Calculated properties

B4 ZnO, As incorporated on the O sublattice (AsO), spin state with total moment 1 μB for defect charge +2 and 2 μB for defect charge +1, metastable form of the defect at charge +2
functional: r2SCAN
remark: one charge is never the lowest (negative U); one charge would lose its carrier to a band; this method missed its lab check
transition level above valence band (+2/+1): -0.28 eV
transition level below conduction band (+2/+1): 1.53 eV

B-Nb2O5 (C2/c), Se on O's site, on the 8f site with 2 Nb neighbours at a mean 1.94 Å
functional: HSE06
remark: an unsure finite-size correction; the host's gap is unsure
transition level above valence band (+6/+4): 2.52 eV
transition level below conduction band (+6/+4): 1.56 eV

ordered Hf0.5Zr0.5O2 (Pc, monoclinic), O self-interstitial (O_i), spin state with total moment 0 μB for defect charge +2 and 1 μB for defect charge +1, metastable form of the defect at charge +2
functional: r2SCAN
remark: one charge is never the lowest (negative U); one charge would lose its carrier to a band; the host itself traps this carrier about as well; this method missed its lab check
transition level above valence band (+2/+1): -0.53 eV
transition level below conduction band (+2/+1): 4.99 eV

luzonite-type Ga0.75Al0.25As, F incorporated on the As sublattice (FAs), atomically ordered alloy
functional: DD-RSH-CAM
transition level above valence band (+2/0): 0.67 eV
transition level below conduction band (+2/0): 1.22 eV
transition level above valence band (0/-2): 1.49 eV
transition level below conduction band (0/-2): 0.40 eV

orthorhombic Sb2Se3 (Pnma, orthorhombic), interstitial Mo (Mo_i)
functional: DD-RSH-CAM
remark: a lower state may be missing; less sure for a partly filled d or f shell; this method missed its lab check
transition level above valence band (+3/-2): 1.04 eV
transition level below conduction band (+3/-2): 0.33 eV

4H-SiC, interstitial O paired with Mg incorporated on the Si sublattice (O_i–Mg_Si), lowest-energy structure taken separately for each charge
functional: DD-r²SCAN
remark: not checked against measurements
transition level above valence band (-1/-2): 2.58 eV
pressure coefficient of the transition level's height above the valence band (-1/-2): 5 meV/GPa
pressure coefficient of the transition level's depth below the conduction band (-1/-2): -2 meV/GPa

sinoite (Si2N2O), N-on-O antisite (NO), spin state with total moment 2 μB for defect charge +1 and 1 μB for defect charge 0, metastable form of the defect at charge 0
functional: DD-r²SCAN
transition level above valence band (+1/0): 1.14 eV
transition level below conduction band (+1/0): 6.90 eV

PbZrO3 (Pbam), interstitial Ru
functional: HSE06
remark: a lower state may be missing; less sure for a partly filled d or f shell; a charge may not be stable; the host's gap is unsure; this method missed its lab check
transition level above valence band (-2/-4): 3.70 eV
transition level below conduction band (-2/-4): 0.22 eV

alpha-Al2O3 (R-3c, rhombohedral), C incorporated on the O sublattice (CO), total spin moment of 1 μB in the +1 charge state and 2 μB in the 0 charge state
functional: DD-r²SCAN
remark: one charge is never the lowest (negative U)
transition level above valence band (+1/0): 3.70 eV
transition level below conduction band (+1/0): 6.45 eV

diamond cubic Si (Fd-3m, cubic), interstitial C paired with substitutional Au (C_i–Au_Si), total spin moment of 1 μB in the 0 charge state and 0 μB in the -1 charge state
functional: DD-r²SCAN
remark: the spin is unsure; the same atoms are lower as another defect; may be a broken-symmetry spin state
transition level above valence band (0/-1): 0.56 eV
transition level below conduction band (0/-1): 0.59 eV

rhombohedral LaAlO3, Cr incorporated on the Al sublattice (CrAl), lowest-energy structure taken separately for each charge
functional: r2SCAN
remark: not checked against measurements
transition level above valence band (+2/+1): 0.29 eV

N adatom on free-standing monolayer WSi2N4
functional: r²SCAN+rVV10 + spin-orbit coupling
remark: such values missed their lab check
transition level above valence band (+1/0): -0.46 eV
transition level below conduction band (+1/0): 2.69 eV
transition level relative to the vacuum level (+1/0): -5.68 eV
transition level above valence band (0/-1): 0.67 eV
transition level below conduction band (0/-1): 1.55 eV
transition level relative to the vacuum level (0/-1): -4.54 eV

wurtzite AlN (P6_3mc, hexagonal), Fe incorporated on the Al sublattice (FeAl), total spin moment of 5 μB in the 0 charge state and 4 μB in the -1 charge state
functional: r2SCAN
remark: this method missed its lab check
transition level above valence band (0/-1): 3.09 eV
transition level below conduction band (0/-1): 1.81 eV
measured: AlN (P63mc): defect level above the valence band 3 eV (polycrystal, for Fe, acceptor, (-/0) transition, Al site, PL excitation spectroscopy), defect level above the valence band 3 eV (polycrystal, for Fe, acceptor, (-/0) transition, photoluminescence excitation spectroscopy)

Nb on W's site beside F on S's site in free-standing monolayer 2H-WS2
functional: r²SCAN+rVV10 + spin-orbit coupling
remark: such values missed their lab check
transition level above valence band (0/-1): 1.77 eV
transition level below conduction band (0/-1): -0.06 eV
transition level relative to the vacuum level (0/-1): -3.95 eV

Fe substituting for Zr in free-standing monolayer 1T-ZrS2
functional: HSE06
remark: such values missed their lab check
transition level above valence band (-1/-2): 1.80 eV
transition level below conduction band (-1/-2): 0.26 eV
transition level relative to the vacuum level (-1/-2): -5.31 eV
transition level above valence band (+1/-1): 0.61 eV
transition level below conduction band (+1/-1): 1.45 eV
transition level relative to the vacuum level (+1/-1): -6.50 eV

diamond (C), substitutional Au (AuC), total spin moment of 2 μB in the -1 charge state and 1 μB in the -2 charge state
functional: HISS
remark: this method missed its lab check
transition level above valence band (-1/-2): 5.06 eV
transition level below conduction band (-1/-2): 0.96 eV

molybdenite (MoS2) (P6_3/mmc, hexagonal), Ti incorporated on the Mo sublattice (TiMo), total spin moment of 0 μB in the 0 charge state and 1 μB in the -1 charge state
functional: HSE06
transition level above valence band (0/-1): 0.13 eV
transition level below conduction band (0/-1): 1.21 eV

ordered Ga0.25Al0.75P (P-43m, cubic), As incorporated on the Al sublattice (AsAl), atomically ordered alloy
functional: r²SCAN with HSE06 band edges
transition level above valence band (+2/+1): 0.90 eV
transition level below conduction band (+2/+1): 1.41 eV
transition level above valence band (+1/0): 1.42 eV
transition level below conduction band (+1/0): 0.89 eV

InAl3P4 (P-43m), interstitial C, an ordered alloy
functional: DD-RSH-CAM
remark: a lower state may be missing; a charge may not be stable; this method missed its lab check
transition level above valence band (+2/+1): 0.25 eV
transition level below conduction band (+2/+1): 2.29 eV
transition level above valence band (-1/-2): 2.52 eV
transition level below conduction band (-1/-2): 0.03 eV

an extra Ir atom in hydrogenated amorphous silicon carbonitride (SiCN:H) with 21% H, mean over cells' lowest sites
functional: r2SCAN
remark: not checked against measurements; the glass is a bond-switching model; the guest binds to a flaw of the glass in some cells; an electronic state is unsure; inside a band
transition level above valence band (+3/+2): -0.21 eV
transition level above valence band (+2/+1): -0.17 eV

tausonite (SrTiO3), Gd incorporated on the Sr sublattice (GdSr)
functional: r²SCAN with HSE06 band edges + a hydrogenic model with r²SCAN's band mass
remark: the host's gap is unsure; this method missed its lab check; 4f levels left out
transition level above valence band (+1/0): 3.33 eV
transition level below conduction band (+1/0): 0.00 eV

Ru on Se's site in free-standing monolayer 2H-MoSe2
functional: dielectric-dependent range-separated hybrid r²SCAN
remark: such values missed their lab check
transition level above valence band (+1/0): 0.65 eV
transition level below conduction band (+1/0): 1.79 eV
transition level relative to the vacuum level (+1/0): -5.33 eV
transition level above valence band (0/-1): 2.02 eV
transition level below conduction band (0/-1): 0.41 eV
transition level relative to the vacuum level (0/-1): -3.96 eV

c-In2O3, interstitial N (N_i), total spin moment of 0 μB in the +3 charge state and 1 μB in the +2 charge state
functional: HSE06
transition level above valence band (+3/+2): 1.00 eV
transition level below conduction band (+3/+2): 1.61 eV

zinc-blende AlAs (F-43m), Cr on Al's site, in its lowest form at each charge
functional: HSE06
remark: not checked against measurements
transition level above valence band (+1/0): 0.35 eV
pressure coefficient of the transition level's height above the valence band (+1/0): 6 meV/GPa
pressure coefficient of the transition level's depth below the conduction band (+1/0): -27 meV/GPa